Computed values

| Compound | Case | Method | Remark | Thermodynamic charge-state transition energy (+1/-1) measured from the valence band top of amorphous La2O3 [eV] |
|---|---|---|---|---|
| H_i near the a-La2O3/a-SiO2 interface | d = 5.5 Å from interface 1 into a-La2O3, first shell: 1 La / 1 O (charge +2), 4 La (charge -1) | DFT (r2SCAN) | one site in one model; includes a wider rearrangement of the stack; not converged with the cell's size; its depth differs with its charge; the same calculation in HSE06 missed its lab check | 2.54 |